Simulation summary

Al on Hf's site next to a vacancy of O in HfO2 (Pca21) (charge +2, spin 1/2, on the O site with 4 Hf at a mean 2.18 Å, about C1 symmetry, nucleus: Hf with 7 O at 2.01 to 2.32 Å, 2.32 Å from the atom with the most spin) was studied in DD-PBE0 on HSE06 geometries (remark: the electron may be partly the host's own), where its spin density integrated over the atom's Voronoi cell equals -0.006 electrons. The Si–Ga complex (Si(C)–Ga(Si)) in 4H-SiC (P63mc) (4H polytype, charge 0, spin 1/2, on the hexagonal site of Si and the quasi-cubic site of C, about Cs symmetry, nucleus: Si with 3 C at 1.87 to 1.88 Å and 1 Si at 2.15 Å, 2.15 Å from the atom with the most spin, mean of 2 alike) was studied in HSE06, where its spin density integrated over the atom's Voronoi cell equals 0.021 electrons, its p-projected spin magnetization within the atom's PAW sphere equals 0.005 electrons and its d-projected spin magnetization within the atom's PAW sphere equals 0.005 electrons. Within PBEsol on HSE06 geometries, Si on Hf's site next to Si on Hf's site in HfZrO4 (Pc) (polar orthorhombic phase, Hf and Zr in alternate (001) planes, charge -1, spin 1/2, about C1 symmetry, nucleus: Hf with 7 O at 2.10 to 2.24 Å, 3.68 Å from the atom with the most spin) (remark: this charge is never the stable one) is found to have a spin density integrated over the atom's Voronoi cell of 0.013 electrons. Within DD-PBE0 on HSE06 geometries, P on Si's site next to Y on Hf's site in HfSiO4 (I41/amd) (charge +1, spin 1/2, about Cs symmetry, nucleus: Y with 8 O at 2.19 to 2.48 Å, part of the defect, 2.48 Å from the atom with the most spin) is found to have a spin density integrated over the atom's Voronoi cell of -0.005 electrons.